[DFT-r2SCAN] BeZrI₆ (#8), (0 1 0) surface: valence band maximum below the vacuum level = 6.5 eV
[DFT-r2SCAN] LiSi2N3 (Pbcn): net spin moment = 0.0 Bohr magnetons per atom
[r²SCAN+U] CuTa₁₆Mo₇O₄₈ (#1): mean atomic volume = 12 Å^3/atom
[DFT-r2SCAN] ZnZr₂Ti₂N₃ (#194), non-spin-polarized: E_f = -1.4 eV atom⁻¹
[r²SCAN+rVV10] KBiTiO₄ (#14): E_f = -2.4 eV atom⁻¹
[DFT-r2SCAN] Zr₃Co₃₉Ga₃₈ (#75) (remark: the magnetic order is undecided): largest atom-resolved magnetic moment = 1.08 μB, saturation magnetisation μ_0M_s = 0.00 T, absolute value of the spin polarization at E_F = 0.00 %, energetic preference for ferromagnetism over the lowest-lying alternative ordering = -24 meV per magnetic atom
[r²SCAN, against HSE06's band edges] diamond cubic elemental silicon, Hᵢ: donor CTL below the CB minimum = 0.30 eV, acceptor ionisation energy (E_A − E_V) = 0.84 eV, deepest defect level measured from the nearest band edge = 0.30 eV, formation energy of H_i⁺ at the VBM = 1.50 eV
[DFT-r2SCAN] K₈Ba₃PbIr₄O₁₆ (#42): largest atom-resolved magnetic moment = 1.13 μB, saturation magnetisation μ_0M_s = 0.00 T, energetic preference for ferromagnetism over the lowest-lying alternative ordering = -5 meV per magnetic atom